First-principles data

According to LDA, the (11-20) surface of Ti2Ni3Cu (P-3m1) (8.3 Å film) has an E_surf of 2.2 J/m2.
According to optB88-vdW, 6R-tantalum diselenide has a density of states N(E) averaged over approximately E_F ± 0.4 eV of 0.558 states/eV per atom.
According to PBEsol, the (110) surface of RhFe4Zr5 (P4/mmm) (8.9-Å-thick slab) has an electron work function of 4.1 eV.
At the r2SCAN level, the (11-20) surface of LaIrAl2 (R3m) (8.7 Å film) shows an electron work function of 3.7 eV.
According to r²SCAN+D3(BJ)-ATM, the (010) surface of Zn2Ba3P4 (C2/m) (8.6-Å-thick slab) has an E_vac − E_CBM of 2.4 eV.
According to r2SCAN, the (010) surface of InPdBa (C2/m) (4.7-Å-thick slab) has an electron work function of 3.0 eV.
At the PET-OMat-S (machine-learned potential) level, Mo4VGeSi2 (I4/mcm) shows an average volume per atom of 14 Å³/atom.
According to r²SCAN+rVV10, a neutral Al vacancy (site 3 of 3) in TiRh6Al5 (Cmmm) (36-atom cell, from the pure elements) (remark: doubtful: it includes the strain energy of another functional's geometry) has a defect formation energy of 2.2 eV.